Calculated properties

r2SCAN meta-GGA predicts that TaNb2Ru8Co in Cm (-1% equibiaxial strain in (001)) has a density of states within about 0.4 eV of the Fermi level of 1.067 states/eV per atom, an energy relative to the unstrained cell of 5.463 meV/atom and a mean in-plane stress, positive in tension of -6.094 GPa.
r2SCAN+rVV10 predicts that As9Se4S2 in P-1 has a density of states within about 0.4 eV of the Fermi level of 0.304 states/eV per atom.